DFT results

Compound  System  Theory  Remark  q_IAO(Si) in the ground state [e]
(001)Si/SiO2 structure at 1.5% equibiaxial compressive strain  Si atom (bonded to 1 O at 1.59 Å and 2 Si at 2.29 to 2.30 Å; 0.0 Å from the defect's centre; 1.0 Å into the Si from the interface) at a Si dangling bond (backed by two Si and one O) (charge +1; 1.0 Å into the Si from the interface) in a stack  DFT-HSE06  one small model of the interface  0.90